Calculated properties

According to rMS-RPBEl, Ba3Hf2MnO9 in #164 has a magnetic moment per atom of 0.2 Bohr magnetons per atom. According to PBEsol, a CoPt3(11-20) slab in #166 (film 6.8 angstroms in thickness) has a magnetic moment per atom of 0.7 Bohr magnetons per atom. According to r2SCAN, Fe3CoNi3 in #160 has a magnetic moment per atom of 1.8 Bohr magnetons per atom. According to HSE12s, the (010) surface of Fe5As in Cmmm (5.9 Å film) has a magnetic moment per atom of 2.6 Bohr magnetons per atom. At the r2SCAN+rVV10 level, a freestanding sheet of NpO2F2 in #166 (2-layer) shows a magnetic moment per atom of 0.2 Bohr magnetons per atom. According to HSE06, a NiGaF6(10-10) slab in #148 (film 7.1 angstroms in thickness) has a magnetic moment per atom of 0.2 Bohr magnetons per atom. According to PBEsol, a Eu2PBr(10-10) slab in #166 (film 3.6 angstroms in thickness) has a magnetic moment per atom of 3.5 Bohr magnetons per atom. At the vdW-DF-cx level, BaAuNiF6 in #5 shows a magnetic moment per atom of 0.1 Bohr magnetons per atom. At the r2SCAN level, CoNiCu3 in #160 shows a magnetic moment per atom of 0.4 Bohr magnetons per atom. At the SOGGA level, NpAsS in #129 shows a magnetic moment per atom of 1.2 Bohr magnetons per atom. At the PBEsol level, the (111) surface of Pu3Ga in Pm-3m (7.7 Å film) (remark: not the ground state) shows a magnetic moment per atom of 4.2 Bohr magnetons per atom. According to OFR2, UPt2Sn in #194 has a magnetic moment per atom of 0.5 Bohr magnetons per atom. At the r2SCAN level, the (10-10) surface of D019 Fe3Ge in P63/mmc (4.4 Å film) shows a magnetic moment per atom of 1.9 Bohr magnetons per atom. At the optB88-vdW level, Fe4CoNiSn6 in Immm shows a magnetic moment per atom of 0.4 Bohr magnetons per atom. According to HSE06, double perovskite La2CoPtO6 has a magnetic moment per atom of 0.3 Bohr magnetons per atom. According to r2SCAN, MnFe6Ga in #187 has a magnetic moment per atom of 2.5 Bohr magnetons per atom. At the SOGGA level, MnZn in #123 shows a magnetic moment per atom of 1.6 Bohr magnetons per atom. At the r2SCAN level, V2MoWO10 in P-4 shows a magnetic moment per atom of 0.1 Bohr magnetons per atom. According to PBEsol, an Y2Co2Ga(100) slab in #65 (film 3.7 angstroms in thickness) has a magnetic moment per atom of 0.1 Bohr magnetons per atom. At the r2SCAN level, a GdP5(001) slab in #11 (film 15.5 angstroms in thickness) (remark: doubtful: the cells may differ in a second way, such as a distortion that only some of them made, so their differences needn't come from the stated change) shows a magnetic moment per atom of 1.2 Bohr magnetons per atom. According to EV93, the (010) surface of WV2IrO8 in Imm2 (9.9 Å film) has a magnetic moment per atom of 0.2 Bohr magnetons per atom. At the PBEsol+U level, MnTiO3 in #62 (remark: not the ground state) shows a magnetic moment per atom of 1.0 Bohr magnetons per atom. According to PBEsol, an ordered TiTa0.5Nb0.5O4(001) slab in #71 (film 10.1 angstroms in thickness) has a magnetic moment per atom of 0.1 Bohr magnetons per atom. At the r2SCAN level, TiCo2Al2 in #160 shows a magnetic moment per atom of 0.4 Bohr magnetons per atom.